MACE-MPA-0 (machine-learned potential) gives B2 YZn (Pm-3m, No. 221) (-3% [001] uniaxial strain) (remark: without LO-TO splitting) a top optical phonon of 134 cm-1.